DFT results

Task: estimate the r²SCAN+rVV10 result for K₂CdBr₄ in P2₁.
Answer: mean electron mass 0.46 m_e

Task: estimate the r²SCAN+U shifted to the HSE06 gap result for Ta3Mo(PO4)6 in R3.
Answer: refractive index at long wavelengths 1.79, electronic permittivity 3.22, refractive index at 589 nm 1.86, birefringence at long wavelengths 0.008, birefringence at 589 nm 0.009 and onset of direct absorption at 1 per μm 2.56 eV

Task: estimate the r2SCAN meta-GGA result for Er₅Ni₂In₄ in Pbam.
Answer: field gradient Vzz (Ni) 5.32 ×10²¹ V/m², field gradient's asymmetry (Ni) 0.37, quadrupole coupling size (Ni) 20.9 MHz and highest NQR line (Ni) 10.7 MHz

Task: estimate the r2SCAN meta-GGA result for ScRuP in Pnma.
Answer: interband ε2 (3 eV) 16 and interband ε2 (5 eV) 11

Q: What does HSE06 hybrid DFT give for Na₂MnPuS₄ in P2/m?
A: The computed band gap is 1.29 eV.

Q: What does r2SCAN meta-GGA give for Mg₃B₇O₁₃Cl in F-43c?
A: The mean electron mass is 0.61 m_e.

Task: estimate the r2SCAN meta-GGA result for Pb₂Cm₂O₇ in Fd-3m.
Answer: sizes of spin moments (with spin-orbit coupling, Cm) 6.23 μB

Q: What does r2SCAN meta-GGA give for La2H2TeSe in P-3m1?
A: The hole mass (in the ab plane) is 1.3 m_e and the hole mass (along c) is 14 m_e.